Task: estimate the transition-state theory on HSE06-D3(BJ)//r2SCAN+rVV10 result for the reaction O-[C10H23Si]* + MoCl5 → O-MoCl4* + [C10H23Si]Cl at a full inhibitor layer of (dimethylamino)dimethyl(octyl)silane (bound by SiMe2(nOct)(NMe2) + H* → SiC10H23* + C2H7N; 2.8 per nm²), less one molecule per cell, on a-SiO2 with an OH site density of 4.1 sites/nm² (1.45 nm² supercell, gas pressure 10 Pa) (remark: not checked against measurements; one patch of a glass that a learned potential made; the reference layer relaxed to a lower form; the slab has a lower form; with estimated vibrations).
Answer: log10 of the rate constant of the reaction from the adsorbed state in s⁻¹ (400 °C) -11.2

Task: estimate the transition-state theory on optB88-vdW//r2SCAN+rVV10 result for the reaction pyridine → C5H4N* + H* (by C-H scission, with the H going to the surface's N) on distorted cubic TaN(100), bare (1.54 nm² supercell, gas pressure 10 Pa) (remark: r2SCAN+rVV10 missed its lab check on sticking probabilities; a structure isn't fully relaxed; its electronic state is in doubt; the ideal slab's distortion is peculiar to this cell; with estimated vibrations).
Answer: log10 of the rate constant of the reaction from the adsorbed state in s⁻¹ (250 °C) -2.2

Q: What does transition-state theory on ωB97M-V//r2SCAN+rVV10 give for the reaction N-H* + Ir(MeCp)(chd) → N-Ir(MeCp)(chd·H)* (Ir(MeCp)(chd) = (1,3-cyclohexadiene)(methylcyclopentadienyl)iridium) on a-Si3N4 with 4.3 NH2/nm² and 4.3 NH/nm² (1.16 nm² supercell, gas pressure 10 Pa) (remark: r2SCAN+rVV10 missed its lab check on sticking probabilities; its edge-sharing tetrahedra may be unusually reactive; one patch of a glass that a learned potential made; the saddle may be that of another motion; the slab has a lower form; with estimated vibrations)?
A: The log10 of the rate constant of the reaction from the adsorbed state in s⁻¹ (250 °C) is -9.2.

Task: estimate the transition-state theory on optB88-vdW//r2SCAN+rVV10 result for the reaction Si-H* + Hf(MeCp)2Me(OMe) → Si-OMe* + HfH(MeCp)2Me (Hf(MeCp)2Me(OMe) = methoxo(methyl)bis(methylcyclopentadienyl)hafnium) on fully H-covered 4H-SiC(0001) with one adatom on each top Si site (0.98 nm² supercell, gas pressure 10 Pa) (remark: r2SCAN+rVV10 missed its lab check on sticking probabilities; a lower path may exist; on the hexagonally stacked one of this polytype's two terraces; with estimated vibrations).
Answer: log10 of the rate constant of the reaction from the adsorbed state in s⁻¹ (250 °C) -16.5

Q: What does transition-state theory on rev-vdW-DF2//r2SCAN+rVV10 give for the reaction [C6H6N]* + Hf(MeCp)2Me2 → Me* + [C6H6N]Hf(MeCp)2Me* (Hf(MeCp)2Me2 = dimethylbis(methylcyclopentadienyl)hafnium) at a full inhibitor layer of aniline (bound by aniline → C6H6N* + ½ H2; 1.9 per nm²) on bare Ru(0001) (1.57 nm² cell, gas at 10 Pa) (remark: not checked against measurements; an unconfirmed saddle; with estimated vibrations)?
A: The log10 of the rate constant of the reaction from the adsorbed state in s⁻¹ (250 °C) is 10.1.

Task: estimate the transition-state theory on HSE06-D3(BJ)//r2SCAN+rVV10 result for the reaction O-H* + GaCl3 → O-GaCl2* + HCl at a full inhibitor layer of aniline (bound by aniline + OH* → C6H6N* + H2O; 4.2 per nm²) on a-HfO2 with an OH site density of 6.7 sites/nm² (1.19 nm² supercell, gas pressure 10 Pa) (remark: not checked against measurements; one patch of a glass that a learned potential made; with estimated vibrations).
Answer: log10 of the rate constant of the reaction from the adsorbed state in s⁻¹ (250 °C) -3.3

Task: estimate the transition-state theory on optB88-vdW//r2SCAN+rVV10 result for the reaction O-H* + Hf(NMe2)4 → O-Hf(NMe2)3* + HNMe2 (Hf(NMe2)4 = tetrakis(dimethylamido)hafnium) at a full inhibitor layer of (dimethylamino)trimethylsilane (bound by SiMe3(NMe2) + H* → SiC3H9* + C2H7N; 2.8 per nm²) on hydroxylated (0001) face of hexagonal wurtzite ZnO with OH in bridging positions at 5.6 groups per nm² (1.44 nm² supercell, gas pressure 10 Pa) (remark: not checked against measurements; the polar slab has an unscreened field; with estimated vibrations).
Answer: log10 of the rate constant of the reaction from the adsorbed state in s⁻¹ (250 °C) -22.8

Task: estimate the transition-state theory on optB88-vdW//r2SCAN+rVV10 result for the reaction [C4H9S]* + Ru(tmm)(CO)3 → [C4H9S]Ru(tmm)(CO)2* + CO (Ru(tmm)(CO)3 = tricarbonyl(trimethylenemethane)ruthenium) at a full inhibitor layer of butanethiol (bound by BuSH → C4H9S* + H*; 4.4 per nm²), less one molecule per cell, on clean NiSi(010) (Pnma setting, b the shortest axis) (1.13 nm² supercell, gas pressure 10 Pa) (remark: not checked against measurements; a spectator ligand has slipped on or left its metal; from a constrained structure, not a true saddle; the products lie above the transition state; the reference layer relaxed to a lower form; the slab has a lower form; with estimated vibrations).
Answer: log10 of the rate constant of the reaction from the adsorbed state in s⁻¹ (250 °C) -10.4